Calculated properties

compound; symmetry; system; method; remark; isotropic hf interaction constant a of ⁶⁹Ga [MHz]; ⁶⁹Ga anisotropic hyperfine parameter b (A∥ = a + 2b) [MHz]
wurtzite GaN; P63mc; interstitial Rh, charge +1, spin 1, about C3v symmetry, nucleus: Ga with 4 N at 1.92 to 2.02 Å and 1 Rh at 2.60 Å, 2.6 Å from the atom with the most spin, mean of 3 alike; r2SCAN on HSE06 geometries; "the isotropic part lacks core polarization; in a test radical the isotropic part was over 25% off the all-electron value"; -5.83; -0.43